DFT results

At the r²SCAN level, an In atom (bonded to 5 O; 3.39 Å from the defect) at an O vacancy (charge 0; the missing O was bonded to 1 In, 1 Ga and 2 Zn; nearest metals Ga at 1.8 Å, Zn at 1.9 Å, Zn at 2.4 Å, In at 2.5 Å and In at 3.4 Å) in amorphous In-Ga-Zn oxide (In:Ga:Zn = 3:1:2) (remark: not checked against measurements; a learned potential made the glass; with the core hole its sign may differ) shows an initial-state In 1s core-level shift (CLS) from the mean In binding energy in the defect-free film of 0.01 eV and an In 1s binding energy shift in the initial-state approximation, relative to the same atom without the defect of -0.01 eV.